Simulation summary

Task: estimate the PBEsol result for La3CuZrS7 (lanthanum copper zirconium sulfide) [P63, hexagonal].
Answer: direction-averaged hole mass mh (harmonic mean) 1.160 m_e

Q: What does HSE06 give for HfO2 [Pmn21] (+1.12% shear strain between [100] and [010]) (remark: doubtful)?
A: The direction-averaged hole mass mh (harmonic mean) is 2.917 m_e.

Q: What does GLLB-SC give for GaAlP2 [P3m1] (+2% biaxial strain in the (0001) plane)?
A: The direction-averaged hole mass mh (harmonic mean) is 0.331 m_e.

Q: What does HLE17 give for K2PbTa2O7 (potassium lead tantalum oxide) [I4/mmm, tetragonal]?
A: The direction-averaged hole mass mh (harmonic mean) is 1.317 m_e.